Computed values

With r2SCAN on HSE06 geometries, we obtain for the fluorine–vacancy complex (F_O–Vac_Mg) in MgO (Fm-3m) (charge +1, spin 1, about Cs symmetry, nucleus: Mg with 6 O at 2.00 to 2.24 Å, 4.8 Å from the atom with the most spin) (remark: HSE06, which gave the structure, may spread the hole too far; the isotropic part lacks core polarization) a ²⁵Mg isotropic hyperfine coupling constant of 2.07 MHz and an axial component b of the ²⁵Mg hyperfine tensor (A_∥ = A_iso + 2b) of -0.28 MHz.